rev-vdW-DF2 run on β-Si3N4(0001) with NH2 and NH coverages of 6.0 and 6.0 nm⁻², band of the symmetric C-H stretch of CH3 bonded to Si (3 modes per cell) at the reacting site after the step N-H* + SiMe3Cl → N-SiMe3* + HCl, cell covering 1.5 square nanometres (remark: such values missed their lab check in r2SCAN+rVV10; the product may have lower forms) finished: intensity-weighted mean harmonic frequency = 2924 cm⁻¹